Computed values

Sr-substituted polar orthorhombic Hf$_{0.5}$Zr$_{0.5}$O$_2$ with Sr on 3.12% of cation sites, having compensating vacancies on 1.56% and uncompensated vacancies on 1.56% of its O sites, at zero stress, single quasirandom Zr$_{16}$Hf$_{15}$SrO$_{62}$ supercell without domain walls, tensor axes: 1 long axis, 3 along P (P = 0 in fluorite) by PBEsol (remark: not checked against measurements) => elastic constant C$_{11}$ 347 GPa, elastic constant C$_{22}$ 370 GPa, elastic constant C$_{33}$ 365 GPa, elastic constant C$_{23}$ 128 GPa, elastic constant C$_{13}$ 115 GPa, elastic constant C$_{12}$ 142 GPa